Formula; Space group; Theory; Result
Ga2In2Mg7; C2/m, no. 12; GGA-PBEsol; enthalpy of formation -0.08 eV atom⁻¹
LiNaTe; P4/nmm, no. 129; WC; calculated direct band gap 2.258 eV